First-principles data

r2SCAN predicts that an O atom (bonded to 2 In, 1 Ga and 1 Zn; to 1 In, 1 Ga and 1 Zn without the defect; 2.93 Å from the defect) at an O vacancy (charge 0; the missing O was bonded to 1 Ga and 2 Zn; nearest metals Ga at 1.5 Å, Zn at 1.5 Å, Zn at 2.2 Å, Ga at 3.2 Å and Ga at 3.6 Å) in amorphous InGaZnO4 (remark: not checked against measurements; a learned potential made the glass; with the core hole its sign may differ) has an O 1s binding energy shift in the initial-state approximation, relative to the O mean in the pristine film of 0.13 eV and an initial-state O 1s core-level binding energy shift relative to the same atom in the defect-free structure of -0.08 eV.